CH₃CH(CH₂)OH(a) → CH₃C(CH₂)OH(a) + H(a) on the Mo(110) facet / rev-vdW-DF2 (remark: this method missed its lab check) / forward barrier E_a,fwd, referenced to the adsorbed reactant: 0.25 eV
loss of one H atom from adsorbed NH₃ to the Ru(10-15) surface, leaving NH₂* and H*, at a C₂H₅ precoverage of 5.9 per nm², surface cell area 1.35 nm² / r²SCAN+rVV10//rev-vdW-DF2 (remark: the same calculation in rev-vdW-DF2 missed its lab check on clean surfaces' barriers; the layer has a lower arrangement that the search missed; the layer rearranges into a higher form than its reference, and a lower one may exist; the search may have missed a lower arrangement of the layer) / forward barrier E_a,fwd, referenced to the adsorbed reactant: 0.89 eV / transition-state energy relative to that on the clean surface, both referenced to the gas phase: 0.59 eV